α-quartz silica (P3₂21), Liᵢ-Mg_Si pair, charge -1, atom: Mg with 4 O at 1.86 to 1.95 Å, part of the defect by PBEsol ΔSCF on r2SCAN geometries (remark: such values missed their lab check, which had only other elements; the frozen core may make Mg's shifts 10 to 20% too large) -> Mg 2p XPS chemical shift vs. Mg on the Si site (q = -2) 1.34 eV